Simulation summary

- Cd2SnCuO4 (Imm2): PBEsol+DMFT (remark: doubtful: the result may have an error that comes from the set-up or the analysis) effective mass enhancement 1.135
- Ni2 Te3 (R-3m), at p = 4.5 GPa: PBEsol+DMFT (remark: doubtful: the run may have ended in a false, metastable or unconverged electronic or spin state) effective mass enhancement 1.050
- Al11 Cr4 (P-1), at p = 12 GPa: PBEsol+DMFT effective mass enhancement 1.389
- Ti3Co5Al4 (Pmm2), +4.5% biaxial strain in the (010) plane: PBEsol+DMFT (remark: doubtful: differences from other cells or methods may come from unequal k-meshes, smearings or other settings) effective mass enhancement 1.391